DFT results

Within GGA-PBEsol, a perovskite BaZrO$_3$ supercell of 8 formula units with 2 Zr replaced by In and 1 O removed (lowest-energy configuration found, zero stress, Pmm2, pseudocubic axes a ≤ b ≤ c) (remark: the same calculation in PBEsol on the r2SCAN+rVV10 structure missed its lab check) is found to have an optical permittivity along a of 4.89, an optical permittivity along b of 4.72 and an optical permittivity along c of 4.95. Within GGA-PBEsol, rock-salt-structured MgO with Mg-site Be substitution (12 in 16 f.u.) (most favorable arrangement found, cell and ions relaxed, space group C2/m, referred to pseudo-cubic axes a ≤ b ≤ c) (remark: the same calculation in PBEsol on the r2SCAN+rVV10 structure missed its lab check; the rock-salt cell is probably only metastable; the structure is a saddle, not a minimum) is found to have an optical permittivity along a of 3.49, an optical permittivity along b of 3.49 and an optical permittivity along c of 3.52. Within PBEsol on r2SCAN+rVV10 geometries, anatase-phase TiO$_2$ in which 1 Zn and 2 Sb replace Ti atoms in a cell of 16 formula units (most favorable arrangement found, C2 symmetry, no external stress, a ≤ b in the ideal anatase frame) (remark: this method missed its lab check) is found to have an optical permittivity along a of 6.16, an optical permittivity along b of 6.16 and an optical permittivity along c of 5.79. Within PBEsol on r2SCAN+rVV10 geometries, Ruddlesden-Popper Sr4Ti3O10 with 4 Pb for Sr in 2 formula units (lowest arrangement found, stress-free, space group P1, the ideal Ruddlesden-Popper cell's axes a ≤ b) (remark: this method missed its lab check; its symmetry isn't settled) is found to have an optical permittivity along a of 6.85, an optical permittivity along b of 6.29 and an optical permittivity along c of 6.68. a perovskite SrZrO$_3$ supercell of 8 formula units with 1 Zr replaced by Zn and 1 O removed (stress-free P1 cell, most stable ordering found, pseudocubic frame with a ≤ b ≤ c) was studied in LDA (remark: the same calculation in PBEsol on the r2SCAN+rVV10 structure missed its lab check), where its optical permittivity along a equals 4.54, its optical permittivity along b equals 4.59 and its optical permittivity along c equals 4.60. Within PBEsol on r2SCAN+rVV10 geometries, halite-structure MgO with 2 Y at Mg sites plus 1 Mg vacancy, 16 formula units per cell (stress-free C2 cell, most stable ordering found, pseudocubic frame with a ≤ b ≤ c) (remark: this method missed its lab check) is found to have an optical permittivity along a of 3.42, an optical permittivity along b of 3.42 and an optical permittivity along c of 3.42. Within PBEsol on r2SCAN+rVV10 geometries, anatase TiO2 with 2 Ga for Ti and 1 O vacancy in 24 formula units (lowest arrangement found, stress-free, space group Pm, the ideal anatase cell's axes a ≤ b) (remark: this method missed its lab check) is found to have an optical permittivity along a of 6.48, an optical permittivity along b of 6.26 and an optical permittivity along c of 5.99. perovskite SrZrO3 with 1 Mg for Zr and 2 Ta for Zr in 8 formula units (lowest arrangement found, stress-free, space group P-1, pseudocubic axes a ≤ b ≤ c) was studied in GGA-PBEsol (remark: the same calculation in PBEsol on the r2SCAN+rVV10 structure missed its lab check), where its optical permittivity along a equals 4.62, its optical permittivity along b equals 4.60 and its optical permittivity along c equals 4.63.